Computed values

| Compound | Case | Method | Remark | Mean H-N ICOHP for added hydrogen bonded to 1 N [eV] | Average covalent bond order ICOBI between H and N for newly added H bonded to 1 N |
|---|---|---|---|---|---|
| HCl/GaN(10-10) (9.1 molecules nm⁻² adsorbed on the clean surface) | 0.99 nm² cell | r2SCAN+rVV10 | a rebuilt layer, which a real surface needn't reach; from a provisional projection | -8.62 | 0.80 |
| AlN(10-10), with one OH on each top Al and one H on each top N, after adsorbing 4.3 HF per nm² | 0.93 nm² cell | r2SCAN+rVV10 | a rebuilt layer, which a real surface needn't reach; from a provisional projection; the starting surface has a lower form | -8.80 | 0.85 |